When a surface O atom (bonded to 2 La, and to C of the adsorbate; 1.6 Å above the adsorbate-free surface's top heavy atom) beside reacted hexafluorobutadiene (split into 3 × F (on La) and C4F3 (on La and O)) on bare (0001)-oriented slab of hexagonal La2O3 (coverage 0.83 per nm²) is calculated with PBEsol ΔSCF on r²SCAN+rVV10 geometries (remark: its lab check passed, but had no case like this; the substrate's O line converged slowly; other products may be lower; a little less sure, as it converged slowly), the O 1s BE shift from the substrate signal is 4.32 eV.
We ran LAK ΔSCF on r²SCAN geometries on an O atom (bonded to 3 Zr at 2.07 to 2.23 Å; 0.6 Å from the defect's centre; 4.5 Å into the amorphous ZrO2 from the electrode's outer plane) at an O vacancy (3.9 Å into the amorphous ZrO2 from the electrode's outer plane) in a stack of amorphous ZrO2 between TiN(001) electrodes with 5.2 more O per nm² (remark: atoms' shifts narrowly missed their lab check; one small model of the interface; includes a wider rearrangement of the stack; atoms move off their sites; the defect has rebonded away from its first site) and found that its ΔBE (O 1s, same atom, with defect minus without) is 0.42 eV.
When an O atom (in CH3AlClO3; bonded to O and C; accepting an H bond from O) of the adsorbed product of the step O-AlMeCl* + O3 → O-AlCl(CH2-OOOH)* (earlier: AlMe2Cl monomer binds at O-H and loses Me as CH4) on hydroxylated α-Al2O3(0001) slab carrying 15.3 bridging OH groups per square nanometer of surface (coverage 0.73 per nm²) is calculated with HSE06 ΔSCF on r²SCAN+rVV10 geometries (remark: not checked against measurements; the product may have lower forms), the O 1s binding energy shift relative to O bonded to O in gas-phase O3 is -4.15 eV.
We ran HSE06 ΔSCF on an O atom (bonded to 2 Al at 1.87 to 1.90 Å and 1 Ge at 1.91 Å; 3.4 Å from the defect's centre; 1.3 Å into the amorphous Al2O3 from the interface) at a Ge dangling bond (backed by three Ge) with N in place of the Ge (charge -1; spin moment 1 μB; 1.1 Å into the Ge from the interface) in a stack of Al2O3 on (001) germanium (remark: atoms' shifts narrowly missed their lab check; one small model of the interface; the mean of any spin-split line) and found that its O 1s binding energy shift relative to the average inside the defect-free amorphous Al2O3 is -0.77 eV.
We ran PBEsol ΔSCF on HSE06 geometries on an O atom (bonded to 2 Si at 1.59 to 1.60 Å with an angle of 154°; 4.3 Å from the defect's centre; 1.4 Å into the amorphous SiO2 from the interface at the N face (000-1) of GaN) at an O vacancy (charge 0; 1.3 Å into the amorphous SiO2 from the interface at the N face (000-1) of GaN) in a stack of SiO2 on the polar planes of GaN (remark: atoms' shifts narrowly missed their lab check; one small model of the interface) and found that its ΔBE (O 1s, same atom, with defect minus without) is 0.02 eV, its initial-state contribution to the O 1s core-level shift relative to the same atom without the defect is 0.02 eV and its final-state contribution to the O 1s core-level shift relative to the same atom without the defect is 0.00 eV.
When the Y_Hf-H_i complex in ordered Hf0.5Zr0.5O2 in Pc (polar orthorhombic phase, Hf and Zr in alternate (001) planes, charge -2, atom: O with 2 Zr at 2.08 to 2.32 Å, 1 Hf at 2.18 Å, 1 Y at 2.23 Å and 2 O at 2.42 to 2.44 Å, 2.2 Å from the defect) is calculated with r²SCAN ΔSCF (remark: such values missed their lab check), the ΔEB(O 1s) relative to the same site in the perfect lattice is -0.45 eV, the O 1s XPS chemical shift vs. the mean of all oxygen sites in the defect-free crystal is -0.67 eV, the initial-state O 1s binding-energy shift with respect to the corresponding site in the pristine crystal is -0.40 eV and the ΔEB(O 1s) due to final-state effects (vs. the same site in the pristine host) is -0.05 eV.
We ran HSE06 ΔSCF on r²SCAN+rVV10 geometries on an O atom (in C3H8AlO2; bonded to C and Al; accepting an H bond from O) of the adsorbed product of the step O-AlMe(OiPr)* + H2O → O-Al(OH)(OiPr)* + CH4 (earlier: AlMe2(OiPr) monomer binds at O-H and loses Me as CH4) on amorphous Ta2O5 with 4.7 OH per nm² (coverage 0.79 per nm²) (remark: not checked against measurements; one small patch, and a learned potential made the glass; the surface is metastable, as it has a lower form; the product may have lower forms) and found that its O 1s core-level shift with respect to O bound to C and Al in gaseous dimethylaluminum isopropoxide is -1.04 eV.
We ran HSE06 ΔSCF on r²SCAN geometries on an O atom (neighbours Zn at 1.91 Å (which has 4 O), In at 2.04 Å (4 O), In at 2.11 Å (5 O); 2.33 Å from the defect) at an O vacancy (charge 0; the missing O was bonded to 2 In and 2 Zn; nearest metals Zn at 1.5 Å, In at 1.9 Å, In at 2.3 Å, Zn at 2.3 Å and Zn at 3.5 Å) in a-In–Ga–Zn–O with cation ratio In:Ga:Zn = 3:1:1 (remark: not checked against measurements; a learned potential made the glass; it may ionize in a larger cell) and found that its oxygen 1s core-level binding energy minus its mean value in the film without defects is 0.16 eV.
We ran PBEsol ΔSCF on r²SCAN geometries on C on O's site next to Sc on Hf's site in monoclinic HfO2 in P21/c (charge +3, on the O site with 3 Hf at 2.04 to 2.14 Å, atom: O with 1 C at 1.36 Å, 1 Sc at 2.31 Å and 2 Hf at 2.31 to 2.33 Å, 1.4 Å from the defect) (remark: such values missed their lab check) and found that its ΔEB(O 1s) relative to the same site in the perfect lattice is 3.13 eV and its O 1s XPS chemical shift vs. the mean of all oxygen sites in the defect-free crystal is 2.89 eV.
We ran LAK ΔSCF on r²SCAN geometries on an O atom (neighbours Ga at 1.86 Å (which has 4 O), Zn at 1.96 Å (4 O), In at 2.07 Å (5 O)) in a-In–Ga–Zn–O with cation ratio In:Ga:Zn = 4:1:1 (defect-free, quenched sample 7) (remark: not checked against measurements; a learned potential made the glass) and found that its oxygen 1s core-level binding energy minus its mean value in the film without defects is 0.37 eV.
When an O atom (bonded to 3 Zr at 2.03 to 2.35 Å; 3.6 Å from the defect's centre; 1.7 Å into the amorphous ZrO2 from the interface) at interstitial H (charge -1; 4.0 Å into the amorphous ZrO2 from the interface) in a stack of amorphous ZrO2 on amorphous Al2O3 is calculated with r²SCAN ΔSCF on HSE06 geometries (remark: atoms' shifts narrowly missed their lab check; one small model of the interface; includes a wider rearrangement of the stack), the O 1s binding energy shift relative to the average inside the defect-free amorphous ZrO2 is -0.68 eV.
We ran r²SCAN ΔSCF on HSE06+D3(BJ) geometries on an O atom (bonded to 2 H at 1.00 to 1.01 Å and 1 Al at 1.99 Å; 2.3 Å from the defect's centre; 1.0 Å into the amorphous Al2O3 from the interface) at an O dangling bond (backed by one Al) (charge -1; 1.4 Å into the amorphous Al2O3 from the interface) in a stack of amorphous Al2O3 on monolayer WSe2 (remark: atoms' shifts narrowly missed their lab check; one small model of the interface; includes a wider rearrangement of the stack; a bond of the stack has broken) and found that its O 1s binding energy shift relative to the average inside the defect-free amorphous Al2O3 is 0.51 eV.